| compound | symmetry | system | theory | remark | result |
|---|---|---|---|---|---|
| amorphous In-Zn oxide (In:Zn = 5:1) | - | Zn atom (bonded to 5 O; 3.71 Å from the defect) at an O vacancy holding one H (charge -1; as H on metal; the missing O was bonded to 4 In; nearest metals In at 1.9 Å, In at 2.0 Å, In at 2.3 Å, In at 2.9 Å and Zn at 3.7 Å) | HSE06 on r2SCAN geometries | such values missed their lab check; a learned potential made the glass; it may ionize in a larger cell; metals trap two of the electrons, and in HSE06 such forms are almost never as stable as charge +1; the sign means little, as η is near 1 | C_Q(⁶⁷Zn) 17.2 MHz |
| rock-salt SrO with 4 Mg for Sr in 16 formula units | - | one quasi-random cell, stress-free, space group P1, pseudocubic axes a ≤ b ≤ c | DFT-PBEsol | the same calculation in r2SCAN+rVV10 missed its lab check | a-axis soft-mode frequency 61 cm⁻¹; wavenumber of the soft transverse optical phonon polarised along b 228 cm⁻¹; soft TO mode frequency for E ∥ c 164 cm⁻¹; soft-mode share of the a-axis lattice permittivity 0.34; ratio of the soft-mode dielectric strength to the ionic permittivity along b 0.11; proportion of the ionic dielectric response along c arising from the soft phonon 0.09 |
| single Nb atom on suspended single-layer 1H-MoTe2 with one V_Te in the top face | - | - | RPBE on r2SCAN+rVV10 geometries | the same calculation in r2SCAN+rVV10 missed its lab check; the top is a crossing of two electronic states | energy of the transition state for crossing the sheet, with the free atom as zero -1.48 eV; saddle-point energy for permeation through the sheet, relative to an adatom on the pristine sheet 0.22 eV |
| silicon (Si) | - | nearest-neighbor Al_{Si}–O_{i} pair, net spin 1 μB at charge 0 and 0 μB at charge -1 | HSE06 + one-dimensional multiphonon theory | one charge is never the lowest (negative U); from an extrapolated curve; other routes probably dominate; such values missed their lab check badly, and real capture can be far faster | electron capture cross section by direct multiphonon emission at 300 K for the defect in charge state 0 4.8e-20 cm²; electron capture cross section by direct multiphonon emission at 150 K for the defect in charge state 0 4.5e-22 cm²; electron capture cross section by direct multiphonon emission at 450 K for the defect in charge state 0 8.6e-19 cm²; electron capture coefficient C_n at 300 K by direct multiphonon capture, initial charge state 0 9.9e-13 cm³/s; thermal activation energy of σ_n near 300 K, electron capture at q = 0 0.19 eV |
| H interstitial in an amorphous In-Al mixed oxide (In:Al = 2:1 by moles of metal) | - | mean over sites, Fermi level at the conduction band minimum, against ½H2 | HISS | a learned potential made the glass; not checked against measurements; some of its traps are shallow in r2SCAN, and may ionise in a larger cell | E^f (q = -1) 0.18 eV |
| monoclinic HfO2 | P21/c | Lu on Hf's site next to Ta on Hf's site, charge +1, spin 1/2, about C1 symmetry, nucleus: Hf with 7 O at 2.03 to 2.29 Å, 2.14 Å from the atom with the most spin | PBEsol on HSE06 geometries | - | atomic spin population (Voronoi partitioning) -0.010 electrons |
| monoclinic zirconium dioxide | - | nearest-neighbor Al_{Zr}–Cl_{O} pair, charge -1, spin 1/2, on the O site with 3 Zr at a mean 2.09 Å, about C1 symmetry, nucleus: Zr with 7 O at 2.03 to 2.33 Å, 3.96 Å from the atom with the most spin | DD-PBE0 on HSE06 geometries | not checked against measurements | quadrupolar coupling constant of ⁹¹Zr -31.9 MHz |
| the reaction W(CH3)6* → W(CH3)5* + CH3* on Si-terminated tetragonal WSi2(112) precovered with 7.2 H per nm² | - | 1.24 nm² cell | rev-vdW-DF2 | this method missed its lab check on clean surfaces' barriers; any barrier to entering the layer is left out | apparent activation barrier, referenced to the gas-phase reactant 0.12 eV |